DFT results

| Formula | Symmetry | Theory | Density of states at the Fermi energy including spin-orbit interaction [per eV per atom] | Cohesive energy including spin-orbit coupling [eV/atom] |
|---|---|---|---|---|
| MgZr2TaN4 | P2/m | DFT (r2SCAN) | 0.26 | 6.53 |